* orthorhombic VTi2C3 (Immm, no. 71), (001) surface, 13.5 Å film: PBEsol workfunction 3.60 eV
* Nb4CrN5 (I4/mmm), (110) surface, 8.6 Å film: PBEsol (remark: not the ground state) workfunction 3.24 eV